First-principles data

crystal	space group	case	functional	remark	result	expt.
Mg5Rh4Ga2	P-1	(001) surface, 7.5 Å film	HISS	-	work function Φ 3.86 eV	-
Li2SrSe2	P-3m1	neutral Sr interstitial, 30-atom cell	PBEsol0	doubtful	total magnetization of the cell 0.500 μ_B; max. atomic spin moment ms 0.012 μ_B	-
Ti4V3C2N5	P-1	neutral V vacancy (next to 2 C and 4 N), 28-atom cell, from the pure elements	HSE06	doubtful: it includes the strain energy of another functional's geometry	ΔEf 2.55 eV	-
TaNb2O6	P4_2/mnm	-	PBEsol	-	enthalpy of formation -2.64 eV per atom	-
ScVCr2O6	R3	neutral antisite Cr on the Sc sublattice, 40-atom cell	r2SCAN0	-	computed largest energy gap near the Fermi level 4.290 eV; computed HOMO-LUMO gap 4.290 eV; total magnetization of the cell 13 μ_B; max. atomic spin moment ms 2.639 μ_B	-
GaAlAsSb	P3m1	neutral antisite As on the Sb sublattice, 36-atom cell	r2SCAN	-	mean radial displacement of the defect's first coordination shell (positive outward) -0.141 angstrom; largest displacement of a host atom 0.143 angstrom	-
AgInGeO4	I-4	-	PBEsol	doubtful	direction-averaged optical dielectric constant 4.468; zero-frequency electronic refractive index (directional average) 2.114	-
(100)-oriented Pt8PdCu2 surface	C2/m	13.4 Å film	r2SCAN	-	surface formation energy 2.02 J/m^2	-
SnSi5	P1	As at the Si position (site 8 of 10), 1 in 30	HSE06	doubtful: the k-mesh, or the interpolation on it, may be too coarse	computed largest energy gap near the Fermi level 0.505 eV	-
triiron aluminide	P6_3/mmc	-	PBEsol+SOC	-	density of states within about 0.2 eV of the Fermi energy 0.645 states/eV per atom; max. atomic spin moment ms 2.238 μ_B; largest single-atom μ_orb (magnitude) 0.056 μ_B	Fe3Al (bcc, CsCl superlattice): ordered moment 2.14 μB (for Fe, Fe II site)
copper selenate	C2/c	neutral He at an interstitial site, 36-atom cell	r2SCAN	-	total magnetization of the cell 6 μ_B; max. atomic spin moment ms 0.697 μ_B	-
Sc2MoO6	P4_2/mnm	-	DD-r2SCANH	-	computed largest energy gap near the Fermi level 3.470 eV; computed HOMO-LUMO gap 3.470 eV	-
(001)-oriented MgV4S8 surface	F-43m	14.6 Å film	LDA	-	magnetic moment 0.21 Bohr magnetons per atom	-
Mo2N3	Cm	-	vdW-DF2	doubtful: it includes the strain energy of another functional's geometry	enthalpy of formation -0.34 eV per atom	-
(110)-oriented HfZr2CN2 surface	I4/mmm	6.9 Å film	r2SCAN	-	surface formation energy 1.66 J/m^2	-
WSnS2Te2	Cm	-	r2SCAN	-	density of states within about 0.2 eV of the Fermi energy 0.328 states/eV per atom	-
Sr2Cu	-	(110)-cut slab, about 8 Å thick, with Au for the outermost Cu	HSE06	-	work function Φ 2.54 eV	-
WCr	-	(001)-cut slab, about 12 Å thick, with Ta for the outermost W	PBEsol+DMFT	-	largest persistent d-electron local moment in the paramagnet 0.202 μ_B; largest unscreened (instantaneous) d-shell local moment 1.925 μ_B; ratio of the quasiparticle effective mass to the band mass 1.122	-
Mo2Co3Pt4	C2/m	-	EAM (force field)	-	cell volume per atom 13.8 Å^3/atom	-
HfW2TiSi4	Pm	Sb at the Si position (site 1 of 4), 1 in 16	PBEsol	-	density of states within about 0.4 eV of the Fermi energy 0.425 states/eV per atom	-
YLuTa2O8	I-4	-	HSE06	doubtful: the cell and its end members may not have kept one structure	alloy formation enthalpy from the I41/a parent compounds LuTaO4 and YTaO4 0.564 meV per atom	-
V2TiMoO8	Cmm2	S at the O position (site 3 of 4), 1 in 16	r2SCAN	-	lattice constant a 6.703 angstrom; b-axis lattice constant 6.511 angstrom; lattice parameter c 6.008 angstrom; average bond length at the dopant site (3 nearest neighbors) 2.273 angstrom; per-atom volume change ΔV/V0 5.470 %	-
TiTaNbC3	P3m1	neutral C vacancy (site 3 of 6), 48-atom cell	r2SCAN	-	density of states within about 0.4 eV of the Fermi energy 0.315 states/eV per atom	-
(100)-oriented Ta6WMo surface	I4/mmm	6.9 Å film	r2SCAN	-	density of states within about 0.2 eV of the Fermi energy 1.173 states/eV per atom	-